Computed values

TlIn3Te6 in Cm by HSE06 => theoretical minimum direct energy gap 1.25 eV
orthorhombic KGaO2 in Ima2 by HSE06 => theoretical minimum direct energy gap 4.67 eV